We ran TASK on r2SCAN geometries on GaAs (F-43m) at a substitutional Al doping level of 6.9×10²⁰ cm⁻³ (Ga-site dopant fraction x = 3.12%) (regularly spaced neutral dopants, constrained to the pristine r2SCAN cell, no SO coupling) (remark: not checked against measurements) and found that its energy separation of the L valley from the lowest conduction band minimum in the undoped crystal is 0.337 eV and its doping-induced change in the conduction valley offset E$_L$ − E$_c$ is -0.011 eV. When ZnTe (F-43m) at a substitutional Al doping level of 2.8×10²⁰ cm⁻³ (Zn-site dopant fraction x = 1.56%) (neutral dopants in a periodic supercell, lattice constants fixed at the undoped r2SCAN+rVV10 values, without SOC) is calculated with r2SCAN meta-GGA (remark: not checked against measurements), the energy separation of the L valley from the lowest conduction band minimum in the undoped crystal is 0.355 eV and the doping-induced change in the conduction valley offset E$_L$ − E$_c$ is -0.010 eV.